SrMgRh [P4/nmm] was studied in DFT (r2SCAN), where its ω<sub>p</sub> equals 3.88 eV, its rms band velocity at the Fermi level equals 4.65 ×10⁵ m/s, its figure of merit ρ<sub>0λ</sub> equals 18.1 ×10⁻¹⁶ Ω m², its minimum unscreened plasma frequency equals 3.03 eV, its max. plasma freq. equals 4.24 eV and its ρ × λ (best axis) equals 15.9 ×10⁻¹⁶ Ω m².

CeFeSi-type GdTiGe was studied in DFT (r2SCAN), where its ω<sub>p</sub> equals 2.27 eV, its rms band velocity at the Fermi level equals 3.66 ×10⁵ m/s, its figure of merit ρ<sub>0λ</sub> equals 36.3 ×10⁻¹⁶ Ω m², its minimum unscreened plasma frequency equals 0.22 eV, its max. plasma freq. equals 2.78 eV and its ρ × λ (best axis) equals 24.3 ×10⁻¹⁶ Ω m².

Within DFT (r2SCAN), LaNb<sub>2</sub>Os<sub>2</sub> [I4/mmm] is found to have an ω<sub>p</sub> of 3.76 eV, an rms band velocity at the Fermi level of 4.23 ×10⁵ m/s, a figure of merit ρ<sub>0λ</sub> of 15.4 ×10⁻¹⁶ Ω m², a minimum unscreened plasma frequency of 3.50 eV, a max. plasma freq. of 3.89 eV and a ρ × λ (best axis) of 14.7 ×10⁻¹⁶ Ω m².

Within DFT (r2SCAN), Ni<sub>3</sub>Ge [I4/mmm] is found to have an ω<sub>p</sub> of 5.27 eV, an rms band velocity at the Fermi level of 4.73 ×10⁵ m/s, a figure of merit ρ<sub>0λ</sub> of 8.68 ×10⁻¹⁶ Ω m², a minimum unscreened plasma frequency of 4.46 eV, a max. plasma freq. of 6.59 eV and a ρ × λ (best axis) of 5.58 ×10⁻¹⁶ Ω m².

Ba<sub>2</sub>ScZn<sub>3</sub>Sn<sub>4</sub> [P-4m2] was studied in DFT (r2SCAN), where its ω<sub>p</sub> equals 3.78 eV, its rms band velocity at the Fermi level equals 6.98 ×10⁵ m/s, its figure of merit ρ<sub>0λ</sub> equals 29.7 ×10⁻¹⁶ Ω m², its minimum unscreened plasma frequency equals 1.28 eV, its max. plasma freq. equals 4.54 eV and its ρ × λ (best axis) equals 22.0 ×10⁻¹⁶ Ω m².

Within DFT (r2SCAN), W<sub>2</sub>Ni<sub>5</sub>Ir<sub>2</sub> [P-1] is found to have an ω<sub>p</sub> of 3.03 eV, an rms band velocity at the Fermi level of 2.33 ×10⁵ m/s, a figure of merit ρ<sub>0λ</sub> of 14.0 ×10⁻¹⁶ Ω m², a minimum unscreened plasma frequency of 2.78 eV, a max. plasma freq. of 3.26 eV and a ρ × λ (best axis) of 12.3 ×10⁻¹⁶ Ω m².

Within DFT (r2SCAN), Nb3Mn8Rh [P3m1] is found to have an ω<sub>p</sub> of 0.86 eV, an rms band velocity at the Fermi level of 0.75 ×10⁵ m/s, a figure of merit ρ<sub>0λ</sub> of 55.3 ×10⁻¹⁶ Ω m², a minimum unscreened plasma frequency of 0.84 eV, a max. plasma freq. of 0.87 eV and a ρ × λ (best axis) of 53.5 ×10⁻¹⁶ Ω m².

Ni<sub>2</sub>PtS<sub>4</sub> [Imma] was studied in DFT (r2SCAN), where its ω<sub>p</sub> equals 2.28 eV, its rms band velocity at the Fermi level equals 3.13 ×10⁵ m/s, its figure of merit ρ<sub>0λ</sub> equals 32.0 ×10⁻¹⁶ Ω m², its minimum unscreened plasma frequency equals 2.11 eV, its max. plasma freq. equals 2.52 eV and its ρ × λ (best axis) equals 26.8 ×10⁻¹⁶ Ω m².

Within DFT (r2SCAN), Rb<sub>2</sub>LiZnF<sub>6</sub> [R-3m] is found to have an ω<sub>p</sub> of 0.54 eV, an rms band velocity at the Fermi level of 0.44 ×10⁵ m/s, a figure of merit ρ<sub>0λ</sub> of 81.8 ×10⁻¹⁶ Ω m², a minimum unscreened plasma frequency of 0.25 eV, a max. plasma freq. of 0.63 eV and a ρ × λ (best axis) of 60.7 ×10⁻¹⁶ Ω m².

CaAu2Sn2 [P4/nmm] was studied in DFT (r2SCAN), where its ω<sub>p</sub> equals 5.29 eV, its rms band velocity at the Fermi level equals 8.61 ×10⁵ m/s, its figure of merit ρ<sub>0λ</sub> equals 15.7 ×10⁻¹⁶ Ω m², its minimum unscreened plasma frequency equals 5.10 eV, its max. plasma freq. equals 5.38 eV and its ρ × λ (best axis) equals 14.8 ×10⁻¹⁶ Ω m².

Ti<sub>4</sub>Nb<sub>3</sub>In [P4/mmm] was studied in DFT (r2SCAN), where its ω<sub>p</sub> equals 3.13 eV, its rms band velocity at the Fermi level equals 2.57 ×10⁵ m/s, its figure of merit ρ<sub>0λ</sub> equals 14.2 ×10⁻¹⁶ Ω m², its minimum unscreened plasma frequency equals 2.99 eV, its max. plasma freq. equals 3.20 eV and its ρ × λ (best axis) equals 13.6 ×10⁻¹⁶ Ω m².

Within DFT (r2SCAN), SrCu2ZnGa [Imm2] is found to have an ω<sub>p</sub> of 5.33 eV, an rms band velocity at the Fermi level of 7.11 ×10⁵ m/s, a figure of merit ρ<sub>0λ</sub> of 12.9 ×10⁻¹⁶ Ω m², a minimum unscreened plasma frequency of 4.10 eV, a max. plasma freq. of 5.99 eV and a ρ × λ (best axis) of 10.2 ×10⁻¹⁶ Ω m².

Within DFT (r2SCAN), Y<sub>2</sub>Mg<sub>5</sub> [Ibam] is found to have an ω<sub>p</sub> of 3.20 eV, an rms band velocity at the Fermi level of 3.49 ×10⁵ m/s, a figure of merit ρ<sub>0λ</sub> of 18.1 ×10⁻¹⁶ Ω m², a minimum unscreened plasma frequency of 2.94 eV, a max. plasma freq. of 3.34 eV and a ρ × λ (best axis) of 16.7 ×10⁻¹⁶ Ω m².

Within DFT (r2SCAN), Sr<sub>2</sub>PdGaN [P2<sub>1</sub>/m] is found to have an ω<sub>p</sub> of 2.71 eV, an rms band velocity at the Fermi level of 4.82 ×10⁵ m/s, a figure of merit ρ<sub>0λ</sub> of 35.4 ×10⁻¹⁶ Ω m², a minimum unscreened plasma frequency of 1.65 eV, a max. plasma freq. of 4.06 eV and a ρ × λ (best axis) of 18.4 ×10⁻¹⁶ Ω m².

Heusler ScPd<sub>2</sub>Ga was studied in DFT (r2SCAN), where its ω<sub>p</sub> equals 6.01 eV, its rms band velocity at the Fermi level equals 6.86 ×10⁵ m/s and its figure of merit ρ<sub>0λ</sub> equals 9.47 ×10⁻¹⁶ Ω m².

LaZrIn<sub>2</sub> [P4/mmm] was studied in DFT (r2SCAN), where its ω<sub>p</sub> equals 4.20 eV, its rms band velocity at the Fermi level equals 4.77 ×10⁵ m/s, its figure of merit ρ<sub>0λ</sub> equals 14.7 ×10⁻¹⁶ Ω m², its minimum unscreened plasma frequency equals 3.09 eV, its max. plasma freq. equals 4.66 eV and its ρ × λ (best axis) equals 12.2 ×10⁻¹⁶ Ω m².

FeRh<sub>2</sub> [Cm] was studied in DFT (r2SCAN), where its ω<sub>p</sub> equals 4.25 eV, its rms band velocity at the Fermi level equals 3.44 ×10⁵ m/s, its figure of merit ρ<sub>0λ</sub> equals 10.3 ×10⁻¹⁶ Ω m², its minimum unscreened plasma frequency equals 2.22 eV, its max. plasma freq. equals 5.82 eV and its ρ × λ (best axis) equals 5.70 ×10⁻¹⁶ Ω m².

Ca<sub>4</sub>AuZn<sub>2</sub> [I4/mmm] was studied in DFT (r2SCAN), where its ω<sub>p</sub> equals 3.97 eV, its rms band velocity at the Fermi level equals 5.21 ×10⁵ m/s, its figure of merit ρ<sub>0λ</sub> equals 18.1 ×10⁻¹⁶ Ω m², its minimum unscreened plasma frequency equals 3.80 eV, its max. plasma freq. equals 4.28 eV and its ρ × λ (best axis) equals 16.9 ×10⁻¹⁶ Ω m².

Within DFT (r2SCAN), RhPt6Cu2 [P42/mnm] is found to have an ω<sub>p</sub> of 3.05 eV, an rms band velocity at the Fermi level of 2.18 ×10⁵ m/s, a figure of merit ρ<sub>0λ</sub> of 13.3 ×10⁻¹⁶ Ω m², a minimum unscreened plasma frequency of 2.91 eV, a max. plasma freq. of 3.12 eV and a ρ × λ (best axis) of 13.0 ×10⁻¹⁶ Ω m².

TiNi<sub>14</sub>Al [P4/mmm] was studied in DFT (r2SCAN), where its ω<sub>p</sub> equals 3.37 eV, its rms band velocity at the Fermi level equals 2.13 ×10⁵ m/s, its figure of merit ρ<sub>0λ</sub> equals 13.1 ×10⁻¹⁶ Ω m², its minimum unscreened plasma frequency equals 2.79 eV, its max. plasma freq. equals 3.63 eV and its ρ × λ (best axis) equals 12.1 ×10⁻¹⁶ Ω m².

Within DFT (r2SCAN), Ba<sub>6</sub>PtAu<sub>5</sub> [Cmmm] is found to have an ω<sub>p</sub> of 4.54 eV, an rms band velocity at the Fermi level of 5.76 ×10⁵ m/s, a figure of merit ρ<sub>0λ</sub> of 14.8 ×10⁻¹⁶ Ω m², a minimum unscreened plasma frequency of 4.41 eV, a max. plasma freq. of 4.65 eV and a ρ × λ (best axis) of 14.1 ×10⁻¹⁶ Ω m².

Within DFT (r2SCAN), MgAgIn [P-6m2] is found to have an ω<sub>p</sub> of 6.84 eV, an rms band velocity at the Fermi level of 11.6 ×10⁵ m/s, a figure of merit ρ<sub>0λ</sub> of 12.8 ×10⁻¹⁶ Ω m², a minimum unscreened plasma frequency of 6.45 eV, a max. plasma freq. of 7.57 eV and a ρ × λ (best axis) of 10.6 ×10⁻¹⁶ Ω m².

Within DFT (r2SCAN), MnAuZn4 [P6/mmm] is found to have an ω<sub>p</sub> of 5.58 eV, an rms band velocity at the Fermi level of 8.49 ×10⁵ m/s, a figure of merit ρ<sub>0λ</sub> of 13.8 ×10⁻¹⁶ Ω m², a minimum unscreened plasma frequency of 5.03 eV, a max. plasma freq. of 5.84 eV and a ρ × λ (best axis) of 12.8 ×10⁻¹⁶ Ω m².

Within DFT (r2SCAN), Mn<sub>2</sub>VSe<sub>4</sub> [C2/m] is found to have an ω<sub>p</sub> of 2.00 eV, an rms band velocity at the Fermi level of 2.79 ×10⁵ m/s, a figure of merit ρ<sub>0λ</sub> of 37.7 ×10⁻¹⁶ Ω m², a minimum unscreened plasma frequency of 1.66 eV, a max. plasma freq. of 2.23 eV and a ρ × λ (best axis) of 31.8 ×10⁻¹⁶ Ω m².